Computed values

Within PBE+D3(BJ), a nanosheet of Al2Bi2Cu2S3Cl8 [P63/m, hexagonal] (1 layer thick) is found to have an orientationally averaged effective hole mass (harmonic average) of 0.308 m_0. Sn2S3Se [Cm, monoclinic] was studied in r²SCAN+rVV10, where its orientationally averaged effective hole mass (harmonic average) equals 0.593 m_0. Within DFT (LDA), a nanosheet of InSbSe3 [R3m, rhombohedral] (1 layer thick) is found to have an orientationally averaged effective hole mass (harmonic average) of 0.335 m_0. Within DFT (r2SCAN), Al4InYGa4N10 [Pm, monoclinic] (remark: doubtful) is found to have an orientationally averaged effective hole mass (harmonic average) of 0.824 m_0. GaYO3 [R3c, rhombohedral] was studied in DFT-PBE, where its orientationally averaged effective hole mass (harmonic average) equals 2.801 m_0. Ga4InAlAs6 [Cm, monoclinic] was studied in DFT (LDA), where its orientationally averaged effective hole mass (harmonic average) equals 0.081 m_0 and its largest normal-mode wavenumber at the simulation cell's Brillouin-zone center equals 356.4 cm-1. TaNb3N4O4 [Cm] was studied in DFT-PBE (remark: doubtful), where its orientationally averaged effective hole mass (harmonic average) equals 1.913 m_0. Within PBE+D3(BJ), As2SSeBr2 [P21/m, monoclinic] (remark: doubtful) is found to have an orientationally averaged effective hole mass (harmonic average) of 2.135 m_0.